Computed values

Crystal, Case, Method, Hg–N(amine) Wiberg bond index, Hg-O(carboxyl) bond order (Wiberg)
[Hg(C₂H₄NO₂)₂(H₂O)₂] species in an aqueous medium, "distorted octahedral, singlet, ligand bound by 2 amine N and 2 carboxyl O; ligand, in any protonation state: glycinate", ωB97M-V/SMD//B3LYP-D4 with no outer waters, 0.33, 0.06